Relaxed structures from a DFT study of an adlayer of NH3 on Al/Ru-terminated RuAl(110)

They can include metastable forms and reference structures, such as a clean host or a free molecule. Learned potentials proposed many of the starting structures, and made any amorphous part.

A slab (Al32H21N7Ru32), relaxed in rev-vdW-DF2 with the first 32 atoms held:
92
Lattice="10.3674 0 0 -3.4558 9.7744 0 0 0 22.5" pbc="T T F"
Ru 0.864 1.222 6
Al 3.456 1.222 6
Ru 6.048 1.222 6
Al 8.639 1.222 6
Al 0 3.665 6
Ru 2.592 3.665 6
Al 5.184 3.665 6
Ru 7.776 3.665 6
Ru -0.864 6.109 6
Al 1.728 6.109 6
Ru 4.32 6.109 6
Al 6.912 6.109 6
Al -1.728 8.553 6
Ru 0.864 8.553 6
Al 3.456 8.553 6
Ru 6.048 8.553 6
Al 0 0 8.116
Ru 2.592 0 8.116
Al 5.184 0 8.116
Ru 7.776 0 8.116
Ru -0.864 2.444 8.116
Al 1.728 2.444 8.116
Ru 4.32 2.444 8.116
Al 6.912 2.444 8.116
Al -1.728 4.887 8.116
Ru 0.864 4.887 8.116
Al 3.456 4.887 8.116
Ru 6.048 4.887 8.116
Ru -2.592 7.331 8.116
Al 0 7.331 8.116
Ru 2.592 7.331 8.116
Al 5.184 7.331 8.116
Ru 0.877 1.213 10.206
Ru 6.058 1.218 10.199
Al 5.175 3.646 10.223
Ru 2.584 3.678 10.199
Ru 7.787 3.657 10.184
Ru -0.857 6.101 10.199
Ru 4.321 6.108 10.193
Al 6.926 6.124 10.224
Ru 0.851 8.561 10.203
Ru 6.033 8.556 10.199
Al 3.468 1.241 10.262
Al 8.65 1.219 10.263
Al 0.006 3.657 10.263
Al 1.729 6.125 10.273
Al -1.743 8.535 10.263
Al 3.441 8.546 10.273
Al 5.17 0.021 12.26
Al 1.757 2.453 12.264
Al 6.938 2.451 12.253
Al 3.448 4.905 12.255
Ru 6.049 4.885 12.273
Al 8.641 4.86 12.253
Al -0.025 7.338 12.26
Al 5.163 7.332 12.255
Al 6.913 9.743 12.265
Ru 2.588 0.003 12.379
Ru -0.853 2.436 12.401
Ru 4.357 2.494 12.417
Ru 0.875 4.88 12.405
Ru 7.739 7.279 12.419
Ru 2.556 7.355 12.432
Ru 4.33 9.767 12.404
N 2.549 0.025 14.628
N 7.38 0.234 14.643
N -0.581 2.246 14.649
N 0.507 5.189 14.644
N 4.538 2.734 14.688
N 3.036 7.015 14.676
N 7.562 7.01 14.692
H 5.273 3.45 14.775
H 3.05 6.003 14.849
H 7.12 6.081 14.757
H 0.577 6.2 14.809
H 2.997 9.601 14.813
H 7.329 1.226 14.903
H 9.763 1.257 14.919
H 0.34 2.611 14.915
H -0.445 4.904 14.902
H 3.995 7.337 14.852
H 2.599 0.978 15.001
H -0.101 9.272 14.983
H -1.761 9.36 14.985
H 3.683 3.124 15.102
H 6.915 7.686 15.115
H 4.818 1.913 15.24
H 9.071 2.747 15.192
H 1.163 4.717 15.279
H -1.943 6.997 15.25
H 4.594 9.549 15.273
H 2.421 7.449 15.378

A slab (Al32H21N7Ru32), relaxed in rev-vdW-DF2 with the first 32 atoms held:
92
Lattice="10.3674 0 0 -3.4558 9.7744 0 0 0 22.5" pbc="T T F"
Ru 0.864 1.222 6
Al 3.456 1.222 6
Ru 6.048 1.222 6
Al 8.639 1.222 6
Al 0 3.665 6
Ru 2.592 3.665 6
Al 5.184 3.665 6
Ru 7.776 3.665 6
Ru -0.864 6.109 6
Al 1.728 6.109 6
Ru 4.32 6.109 6
Al 6.912 6.109 6
Al -1.728 8.553 6
Ru 0.864 8.553 6
Al 3.456 8.553 6
Ru 6.048 8.553 6
Al 0 0 8.116
Ru 2.592 0 8.116
Al 5.184 0 8.116
Ru 7.776 0 8.116
Ru -0.864 2.444 8.116
Al 1.728 2.444 8.116
Ru 4.32 2.444 8.116
Al 6.912 2.444 8.116
Al -1.728 4.887 8.116
Ru 0.864 4.887 8.116
Al 3.456 4.887 8.116
Ru 6.048 4.887 8.116
Ru -2.592 7.331 8.116
Al 0 7.331 8.116
Ru 2.592 7.331 8.116
Al 5.184 7.331 8.116
Ru 0.859 1.215 10.204
Ru 6.03 1.233 10.2
Al 8.643 1.238 10.224
Ru 2.592 3.665 10.211
Ru 7.776 3.666 10.203
Ru -0.847 6.096 10.2
Ru 4.326 6.118 10.205
Al 6.909 6.094 10.225
Al 3.442 8.545 10.225
Al -1.714 8.561 10.224
Ru 0.864 8.553 10.203
Ru 6.047 8.552 10.191
Al 3.44 1.215 10.267
Al -0.001 3.648 10.267
Al 5.185 3.682 10.265
Al 1.744 6.116 10.265
Al 5.147 0.022 12.277
Ru 7.751 0.02 12.277
Al 1.707 2.414 12.277
Al 6.877 2.471 12.272
Al -1.695 4.86 12.277
Al 3.477 4.918 12.276
Ru -2.566 7.315 12.277
Al 0.038 7.307 12.272
Al 5.203 7.359 12.28
Al 6.895 9.751 12.268
Ru 9.473 2.387 12.425
Ru 4.298 2.459 12.384
Ru 0.886 4.872 12.384
Ru 6.081 4.941 12.413
Ru 2.631 7.38 12.414
Ru -0.907 9.728 12.424
N 4.248 2.5 14.634
N 0.94 4.839 14.634
H 8.292 1.777 14.741
N 9.206 2.245 14.68
N 6.337 5.135 14.681
H 7.101 5.824 14.733
N 2.73 7.687 14.681
H -1.09 8.411 14.741
H 3.124 8.637 14.732
N -0.951 9.428 14.68
H 5.016 1.929 15.007
H 3.36 2.131 14.984
H 4.357 3.458 14.977
H 0.889 3.879 14.984
H 1.806 5.262 14.976
H 0.146 5.372 15.006
H 6.301 8.885 14.998
H 1.701 0.083 15.157
H -0.491 1.628 15.157
H 9.14 3.132 15.189
H 6.632 4.288 15.179
H 5.527 5.536 15.168
H 3.379 7.058 15.168
H 1.833 7.682 15.18
H -0.09 9.659 15.188
N 6.535 9.238 15.943
H 6.985 8.459 16.436
H 5.639 9.398 16.417

A slab (Al32H24N8Ru32), relaxed in rev-vdW-DF2 with the first 32 atoms held:
96
Lattice="10.3674 0 0 -3.4558 9.7744 0 0 0 22.5" pbc="T T F"
Ru 0.864 1.222 6
Al 3.456 1.222 6
Ru 6.048 1.222 6
Al 8.639 1.222 6
Al 0 3.665 6
Ru 2.592 3.665 6
Al 5.184 3.665 6
Ru 7.776 3.665 6
Ru -0.864 6.109 6
Al 1.728 6.109 6
Ru 4.32 6.109 6
Al 6.912 6.109 6
Al -1.728 8.553 6
Ru 0.864 8.553 6
Al 3.456 8.553 6
Ru 6.048 8.553 6
Al 0 0 8.116
Ru 2.592 0 8.116
Al 5.184 0 8.116
Ru 7.776 0 8.116
Ru -0.864 2.444 8.116
Al 1.728 2.444 8.116
Ru 4.32 2.444 8.116
Al 6.912 2.444 8.116
Al -1.728 4.887 8.116
Ru 0.864 4.887 8.116
Al 3.456 4.887 8.116
Ru 6.048 4.887 8.116
Ru -2.592 7.331 8.116
Al 0 7.331 8.116
Ru 2.592 7.331 8.116
Al 5.184 7.331 8.116
Ru 0.86 1.224 10.194
Ru 6.052 1.219 10.194
Ru 2.596 3.662 10.194
Ru 7.771 3.668 10.194
Ru -0.86 6.106 10.194
Ru 4.316 6.112 10.194
Ru 6.052 8.549 10.194
Ru 0.86 8.555 10.194
Al 3.456 1.222 10.265
Al 8.64 1.221 10.265
Al 0 3.665 10.265
Al 5.184 3.665 10.265
Al 1.728 6.109 10.265
Al 6.911 6.109 10.265
Al -1.728 8.552 10.265
Al 3.456 8.552 10.265
Al 0.001 0 12.243
Al 5.184 0 12.243
Al 1.728 2.443 12.244
Al 6.912 2.443 12.244
Al -1.728 4.887 12.243
Al 3.456 4.887 12.243
Al 0.001 7.331 12.244
Al 5.184 7.331 12.244
Ru 7.76 0.011 12.407
Ru -0.848 2.432 12.407
Ru 4.304 2.454 12.407
Ru 0.848 4.898 12.407
Ru 6.064 4.875 12.407
Ru 2.608 7.319 12.407
Ru 7.76 7.341 12.407
Ru -0.848 9.763 12.407
N 2.25 0.24 14.661
N 4.662 2.2 14.66
N 9.164 2.686 14.661
N 1.208 4.646 14.659
N 5.706 5.127 14.661
N -2.249 7.087 14.659
N 2.253 7.573 14.661
N 4.664 9.533 14.659
H 9.065 0.1 14.871
H 2.255 1.243 14.878
H 4.655 1.196 14.876
H 8.219 2.35 14.881
H 5.608 2.536 14.876
H 1.205 3.643 14.879
H -1.196 3.69 14.875
H 4.761 4.787 14.877
H 2.153 4.987 14.872
H 5.71 6.13 14.878
H 8.111 6.083 14.876
H 1.308 7.237 14.882
H -1.304 7.424 14.876
H 4.661 8.53 14.88
H 2.26 8.578 14.875
H -2.151 9.675 14.877
H 7.465 0.225 15.304
H -0.546 2.222 15.305
H 4.007 2.665 15.305
H 6.363 4.662 15.305
H 0.553 5.112 15.304
H 2.91 7.11 15.305
H 7.462 7.553 15.304
H -0.549 9.549 15.305

A slab (Al32H24N8Ru32), relaxed in rev-vdW-DF2 with the first 32 atoms held:
96
Lattice="10.3674 0 0 -3.4558 9.7744 0 0 0 22.5" pbc="T T F"
Ru 0.864 1.222 6
Al 3.456 1.222 6
Ru 6.048 1.222 6
Al 8.639 1.222 6
Al 0 3.665 6
Ru 2.592 3.665 6
Al 5.184 3.665 6
Ru 7.776 3.665 6
Ru -0.864 6.109 6
Al 1.728 6.109 6
Ru 4.32 6.109 6
Al 6.912 6.109 6
Al -1.728 8.553 6
Ru 0.864 8.553 6
Al 3.456 8.553 6
Ru 6.048 8.553 6
Al 0 0 8.116
Ru 2.592 0 8.116
Al 5.184 0 8.116
Ru 7.776 0 8.116
Ru -0.864 2.444 8.116
Al 1.728 2.444 8.116
Ru 4.32 2.444 8.116
Al 6.912 2.444 8.116
Al -1.728 4.887 8.116
Ru 0.864 4.887 8.116
Al 3.456 4.887 8.116
Ru 6.048 4.887 8.116
Ru -2.592 7.331 8.116
Al 0 7.331 8.116
Ru 2.592 7.331 8.116
Al 5.184 7.331 8.116
Ru 0.864 1.222 10.196
Ru 6.047 1.222 10.196
Ru 2.591 3.665 10.194
Ru 7.775 3.665 10.194
Ru -0.864 6.109 10.196
Ru 4.319 6.109 10.196
Ru 0.864 8.553 10.194
Ru 6.047 8.553 10.194
Al 3.455 1.222 10.263
Al 8.639 1.222 10.263
Al 0 3.666 10.263
Al 5.183 3.665 10.263
Al 1.728 6.109 10.263
Al 6.911 6.109 10.263
Al -1.728 8.552 10.263
Al 3.455 8.553 10.263
Al 6.917 2.449 12.243
Al 1.73 2.451 12.243
Al 3.452 4.88 12.243
Al 8.633 4.882 12.243
Al 0.005 7.337 12.243
Al 5.186 7.338 12.243
Al 1.722 9.769 12.243
Al 6.908 9.767 12.243
Ru 4.309 2.452 12.406
Ru 9.491 2.451 12.406
Ru 0.874 4.879 12.406
Ru 6.059 4.88 12.406
Ru 2.58 7.338 12.406
Ru 7.765 7.34 12.406
Ru -0.853 9.768 12.406
Ru 4.33 9.766 12.406
N 7.437 0.186 14.651
N 2.301 0.258 14.651
N -0.577 2.189 14.651
N 4.657 2.256 14.651
N 0.526 5.075 14.651
N 5.76 5.142 14.651
N -2.254 7.145 14.651
N 2.882 7.073 14.651
H 9.744 1.188 14.875
H 2.347 1.259 14.873
H 5.586 2.632 14.875
H -0.403 4.699 14.875
H 2.836 6.072 14.873
H 5.806 6.143 14.875
H -1.325 7.523 14.873
H 3.052 9.582 14.873
H 7.441 1.165 14.962
H 4.651 1.276 14.96
H 0.344 2.521 14.961
H 4.839 4.811 14.962
H 0.532 6.055 14.96
H 8.109 6.166 14.962
H 3.804 7.404 14.96
H -2.077 9.701 14.96
H 9.079 2.67 15.22
H 3.967 2.766 15.221
H 1.215 4.566 15.221
H 6.471 4.662 15.22
H 2.172 7.553 15.223
H 7.424 7.655 15.221
H 4.671 9.45 15.221
H -0.445 9.552 15.222

A slab (Al32H24N8Ru32), relaxed in rev-vdW-DF2 with the first 32 atoms held:
96
Lattice="10.3674 0 0 -3.4558 9.7744 0 0 0 22.5" pbc="T T F"
Ru 0.864 1.222 6
Al 3.456 1.222 6
Ru 6.048 1.222 6
Al 8.639 1.222 6
Al 0 3.665 6
Ru 2.592 3.665 6
Al 5.184 3.665 6
Ru 7.776 3.665 6
Ru -0.864 6.109 6
Al 1.728 6.109 6
Ru 4.32 6.109 6
Al 6.912 6.109 6
Al -1.728 8.553 6
Ru 0.864 8.553 6
Al 3.456 8.553 6
Ru 6.048 8.553 6
Al 0 0 8.116
Ru 2.592 0 8.116
Al 5.184 0 8.116
Ru 7.776 0 8.116
Ru -0.864 2.444 8.116
Al 1.728 2.444 8.116
Ru 4.32 2.444 8.116
Al 6.912 2.444 8.116
Al -1.728 4.887 8.116
Ru 0.864 4.887 8.116
Al 3.456 4.887 8.116
Ru 6.048 4.887 8.116
Ru -2.592 7.331 8.116
Al 0 7.331 8.116
Ru 2.592 7.331 8.116
Al 5.184 7.331 8.116
Ru 0.859 1.225 10.194
Ru 6.051 1.219 10.194
Ru 2.596 3.663 10.194
Ru 7.771 3.669 10.194
Ru -0.861 6.106 10.194
Ru 4.315 6.112 10.194
Ru 0.86 8.556 10.194
Ru 6.052 8.55 10.194
Al 3.455 1.222 10.265
Al 8.639 1.222 10.265
Al 0 3.666 10.265
Al 5.183 3.666 10.265
Al 1.727 6.11 10.265
Al 6.911 6.109 10.265
Al -1.728 8.553 10.265
Al 3.455 8.553 10.265
Al -0.001 0.001 12.246
Al 5.183 0.001 12.245
Al 1.727 2.445 12.241
Al 6.911 2.444 12.241
Al -1.729 4.888 12.246
Al 3.455 4.888 12.246
Al -0.001 7.332 12.241
Al 5.183 7.331 12.241
Ru 7.759 0.011 12.407
Ru -0.849 2.433 12.407
Ru 4.304 2.456 12.407
Ru 0.847 4.899 12.407
Ru 6.063 4.877 12.408
Ru 2.607 7.32 12.408
Ru 7.759 7.343 12.406
Ru -0.848 9.765 12.408
N 2.261 0.264 14.66
N 4.675 2.22 14.66
N 9.15 2.672 14.66
N 1.192 4.635 14.66
N 5.712 5.147 14.66
N -2.246 7.112 14.659
N 2.233 7.562 14.66
N 4.647 9.52 14.66
H 9.05 0.066 14.894
H 4.69 1.22 14.895
H 2.287 1.272 14.854
H 8.208 2.316 14.86
H 5.617 2.578 14.856
H 1.173 3.629 14.863
H -1.23 3.672 14.892
H 4.766 4.824 14.892
H 2.138 4.961 14.892
H 8.135 6.113 14.897
H 5.73 6.155 14.858
H 1.29 7.209 14.858
H -1.306 7.472 14.86
H 4.623 8.513 14.86
H 2.222 8.563 14.89
H -2.143 9.723 14.897
H 7.445 0.209 15.303
H -0.561 2.206 15.304
H 4.021 2.686 15.306
H 6.37 4.688 15.306
H 0.532 5.098 15.302
H 2.886 7.097 15.308
H 7.463 7.58 15.299
H -0.538 9.577 15.306

A slab (Al32H24N8Ru32), relaxed in rev-vdW-DF2 with the first 32 atoms held:
96
Lattice="10.3674 0 0 -3.4558 9.7744 0 0 0 22.5" pbc="T T F"
Ru 0.864 1.222 6
Al 3.456 1.222 6
Ru 6.048 1.222 6
Al 8.639 1.222 6
Al 0 3.665 6
Ru 2.592 3.665 6
Al 5.184 3.665 6
Ru 7.776 3.665 6
Ru -0.864 6.109 6
Al 1.728 6.109 6
Ru 4.32 6.109 6
Al 6.912 6.109 6
Al -1.728 8.553 6
Ru 0.864 8.553 6
Al 3.456 8.553 6
Ru 6.048 8.553 6
Al 0 0 8.116
Ru 2.592 0 8.116
Al 5.184 0 8.116
Ru 7.776 0 8.116
Ru -0.864 2.444 8.116
Al 1.728 2.444 8.116
Ru 4.32 2.444 8.116
Al 6.912 2.444 8.116
Al -1.728 4.887 8.116
Ru 0.864 4.887 8.116
Al 3.456 4.887 8.116
Ru 6.048 4.887 8.116
Ru -2.592 7.331 8.116
Al 0 7.331 8.116
Ru 2.592 7.331 8.116
Al 5.184 7.331 8.116
Ru 0.864 1.222 10.194
Ru 6.048 1.222 10.194
Ru 2.592 3.665 10.197
Ru 7.776 3.665 10.197
Ru -0.864 6.109 10.194
Ru 4.32 6.109 10.194
Ru 0.864 8.553 10.197
Ru 6.048 8.552 10.197
Al 3.456 1.222 10.263
Al 8.639 1.221 10.263
Al 0 3.665 10.263
Al 5.184 3.665 10.264
Al 1.728 6.109 10.263
Al 6.912 6.108 10.263
Al -1.728 8.553 10.263
Al 3.456 8.553 10.263
Al 0.005 0.005 12.244
Al 5.189 0.006 12.244
Al 1.724 2.437 12.244
Al 6.908 2.436 12.243
Al -1.723 4.893 12.244
Al 3.461 4.894 12.244
Al -0.004 7.324 12.244
Al 5.18 7.324 12.243
Ru 2.581 0.008 12.406
Ru 7.765 0.007 12.407
Ru -0.853 2.435 12.406
Ru 4.331 2.436 12.406
Ru 0.854 4.895 12.406
Ru 6.037 4.894 12.407
Ru -2.581 7.322 12.406
Ru 2.603 7.323 12.406
N 9.194 2.659 14.65
N 1.177 4.668 14.65
N 2.277 7.556 14.65
N 4.638 9.546 14.65
N 4.005 2.668 14.65
N 6.366 4.658 14.65
N 7.466 7.546 14.65
N -0.551 9.555 14.65
H 3.83 0.137 14.918
H 9.021 0.124 14.917
H 3.078 2.315 14.918
H 8.27 2.301 14.918
H -1.147 3.649 14.922
H 1.152 3.678 14.921
H 4.032 3.66 14.916
H 6.339 3.665 14.913
H 2.102 5.025 14.917
H 7.293 5.01 14.918
H 1.351 7.203 14.918
H 6.541 7.188 14.917
H -2.877 8.536 14.923
H 2.305 8.548 14.915
H -0.577 8.564 14.92
H 4.611 8.554 14.913
H 2.203 0.276 15.219
H 7.396 0.265 15.225
H -0.471 2.162 15.217
H 4.704 2.173 15.223
H 0.476 5.164 15.219
H 5.668 5.151 15.225
H -2.2 7.049 15.217
H 2.976 7.061 15.223
